Simulation summary

hybrid DFT (HSE06) gives a Rb₂ZrCl₄Br₂(010) slab [#12] (14.5 Å film) a surface energy of 0.06 J/m². DFT (PBEsol) gives a CaAuIn(100) slab [#62] (3.6 Å film) a surface energy of 0.85 J/m². DFT (LDA) predicts that a Mg₃ZnO₄(010) slab [#8] (8.2 Å film) (remark: doubtful: it includes the strain energy of another functional's geometry) has a surface energy of 1.56 J/m². DFT (PBEsol) gives a Fe₃Pt₄Ni₂(100) slab [#12] (3.9 Å film) a surface energy of 2.36 J/m². DFT (r2SCAN) predicts that an Ag₂HgGeSe₂Te₂(110) slab [#42] (9.2 Å film) has a surface energy of 0.27 J/m². DFT (r2SCAN) gives the (10-10) surface of Sc6ZnTe2 [P-62m] (20.0 Å film) a surface energy of 0.92 J/m². hybrid DFT (HSE06) predicts that a Mg₃La₂Zn₃(112̄0) slab [#160] (5.0 Å film) (remark: doubtful: it includes the strain energy of another functional's geometry) has a surface energy of 0.92 J/m². r2SCAN+SOC gives the (110) surface of NbRh2Al3 [P4/mmm] (8.3 Å film) a surface energy of 2.04 J/m². WC predicts that an Y₂PdGe(010) slab [#38] (7.7 Å film) (remark: doubtful: it includes the strain energy of another functional's geometry) has a surface energy of 1.56 J/m². hybrid DFT (HSE06) gives a Hf₅TaRu₆(001) slab [#71] (13.6 Å film) (remark: doubtful: it includes the strain energy of another functional's geometry) a surface energy of 2.32 J/m². WC predicts that an In₄AlP₂Sb₃(010) slab [#44] (6.6 Å film) (remark: doubtful: it includes the strain energy of another functional's geometry) has a surface energy of 0.59 J/m². MACE-MPA-0+D3(BJ) (machine-learned potential) predicts that a CdIn₂GeAs₄(100) slab [#121] (12.0 Å film) has a surface energy of 0.95 J/m². PET-MAD-S 1.6 (machine-learned potential) predicts that an InAlAs₂(112̄0) slab [#156] (12.4 Å film) has a surface energy of 0.58 J/m². DFT (r2SCAN) predicts that a Ni₂SeTe₂(100) slab [#2] (10.9 Å film) (remark: doubtful: the cells may differ in a second way, such as a distortion that only some of them made, so their differences needn't come from the stated change) has a surface energy of 0.26 J/m². DFT (r2SCAN) gives an Y₂CrMoCSi₂(010) slab [#8] (3.7 Å film) a surface energy of 2.02 J/m². HSE03 gives the (110) surface of Sc3CP [Cmcm] (6.6 Å film) (remark: doubtful: it includes the strain energy of another functional's geometry) a surface energy of 1.68 J/m². PET-MAD-S 1.6 (machine-learned potential) gives a Ca₂AgGaN(001) slab [#11] (14.7 Å film) a surface energy of 0.56 J/m². hybrid DFT (HSE06) gives the (11-20) surface of SrMnF6 [R-3m] (7.1 Å film) a surface energy of 0.15 J/m². r2SCAN+SOC gives a VIr₃(0001) slab [#194] (6.5 Å film) a surface energy of 2.76 J/m². DFT (r2SCAN) gives an InVSe₂(112̄0) slab [#187] (9.8 Å film) a surface energy of 0.70 J/m². MACE-MPA-0 (machine-learned potential) predicts that a Zr₂Pd₃NiAl₂(112̄0) slab [#156] (6.3 Å film) has a surface energy of 1.59 J/m². hybrid DFT (HSE06) predicts that a PbSn₂Te₃(010) slab [#71] (6.3 Å film) has a surface energy of 0.11 J/m². rVV10 predicts that the (010) surface of UCoGe [Pnma] (8.7 Å film) (remark: doubtful: it includes the strain energy of another functional's geometry) has a surface energy of 1.55 J/m². BLYP gives a TiPd₈(001) slab [#139] (7.7 Å film) (remark: doubtful: it includes the strain energy of another functional's geometry) a surface energy of 1.13 J/m². DFT (PBEsol) gives a Sc₃AsS₂(101̄0) slab [#164] (6.4 Å film) a surface energy of 1.43 J/m². hybrid DFT (HSE06) predicts that an Y₅Bi₄S(001) slab [#87] (6.1 Å film) (remark: doubtful: it includes the strain energy of another functional's geometry) has a surface energy of 0.46 J/m². MACE-MPA-0 (machine-learned potential) gives an Y₃NiIn₂Ga₃(101̄0) slab [#189] (6.1 Å film) a surface energy of 0.83 J/m². DFT (PBEsol) predicts that a MoFe₄(100) slab [#87] (9.6 Å film) has a surface energy of 3.08 J/m². HISS predicts that the (010) surface of Y2Au [Pnma] (14.7 Å film) (remark: doubtful: it includes the strain energy of another functional's geometry) has a surface energy of 1.24 J/m². EAM (force field) predicts that a CoPtCu(100) slab [#107] (10.6 Å film) has a surface energy of 2.49 J/m². DFT (LDA) predicts that a SrAgTeF(100) slab [#129] (6.4 Å film) (remark: doubtful: it includes the strain energy of another functional's geometry) has a surface energy of 0.76 J/m². DFT (r2SCAN) gives a Ru₃B(110) slab [#63] (8.0 Å film) a surface energy of 3.52 J/m².